First-principles data

r2SCAN predicts that MgGeTeO6 (space group P-31c) has a lattice thermal conductivity in its best direction at 300 K by the Boltzmann equation in r2SCAN of 14.70 W/(m K) and a rise in the lattice thermal conductivity in r2SCAN at 300 K with one isotope of each element of 3.42 %.
r2SCAN predicts that the (111) Ti2GeH surface (space group I4/mcm) has a surface energy of 2.0 J/m2.
r2SCAN gives Rb4HfO4 (space group P-1) a bulk modulus of 34 GPa.
Boltzmann equation in r2SCAN+rVV10 gives AgCd2AlTe4 (space group I-42m) a ratio of the best direction's lattice thermal conductivity to the worst's at 300 K by the Boltzmann equation in r2SCAN of 1.00, a lattice thermal conductivity in its worst direction at 300 K by the Boltzmann equation in r2SCAN of 2.11 W/(m K), a mean width of the phonons, as a share of their frequency, in r2SCAN with dispersion forces at 300 K of 2.7 % and a mean lattice thermal conductivity at 300 K by the Boltzmann equation in r2SCAN of 2.11 W/(m K).
r2SCAN gives Tl2CdSnTe4 (space group I-42m) a bulk modulus of 23 GPa.
HSE06 predicts that antifluorite dimagnesium silicide (temperature: 300) has a lattice thermal conductivity in its best direction at 300 K by the Boltzmann equation in HSE06 of 11.63 W/(m K), a mean lattice thermal conductivity with one isotope of each element at 300 K by the Boltzmann equation in HSE06 of 12.48 W/(m K), a share of the heat-carrying phonons' scattering that is by four-phonon collisions at 300 K by the Boltzmann equation in HSE06 of 8.0 %, a free path beyond which half of the heat is carried at 300 K by the Boltzmann equation in HSE06 of 26.4 nm, a lattice thermal conductivity along a at 300 K by the Boltzmann equation in HSE06 of 11.63 W/(m K) and a lattice thermal conductivity along b at 300 K by the Boltzmann equation in HSE06 of 11.63 W/(m K). Experimentally, it has a thermal conductivity of 7.9 W/(m K) (298 K, lattice part).
r2SCAN gives the (010) surface of CoC4N2H4Cl2 (space group Cmmm) a surface energy of 0.1 J/m2.
HSE06 gives La6MnSn2S14 (space group P3) a calculated least direct gap of 2.81 eV.
r2SCAN predicts that ZrMoN (space group P4/nmm) has a resistivity at 300 K of a square wire 8 nm wide in r2SCAN of 36.4 μΩ cm.
r2SCAN predicts that the (110) chalcopyrite lithium gallium ditelluride surface (space group I-42d) has a surface energy of 0.3 J/m2.
r2SCAN gives Ca2CuSi (space group R3m) a density of 2.61 g/cm³, an energy above competing phases of 35 meV/atom, a cohesive energy of 3.57 eV/atom and a states at Fermi level of 0.73 per eV per atom.
r2SCAN+rVV10, with independent particles gives NaSrHg (space group Pnma) a film's extinction coefficient k at 365 nm of 1.73 and a film's refractive index n at 365 nm of 0.41.